Calculations on Ba2CuOsO6 (I4/m) (-3% biaxial strain in the (001) plane) with DFT (PBEsol) yield a strain normal to the (001) plane of 5.785 %. Calculations on O4TiZn2 (P4_322) (under biaxial strain of -0.75% in the (001) plane) with hybrid DFT (HSE06) yield a strain normal to the (001) plane of 0.946 %. With DFT (PBEsol), we obtain for Co4Cr3Fe (I4/mmm) (under biaxial strain of -1.5% in the (001) plane) (remark: doubtful) a strain normal to the (001) plane of 1.413 %. With DFT (PBEsol), we obtain for CrCu2ZnN (P4/mmm) (-4.5% biaxial strain in the (001) plane) a strain normal to the (001) plane of 2.739 %.